Computed values

| Compound | Theory | Remark | Energy of the substitutional Ga above the most stable state of Ga there [eV] | Energy of the pair of substitutional Ga and a vacancy on Rh sites above the most stable state of Ga there [eV] |
|---|---|---|---|---|
| diffusive transport of gallium in the bulk of rhodium | DFT-r2SCAN | this method missed its lab check | 0.00 | 1.72 |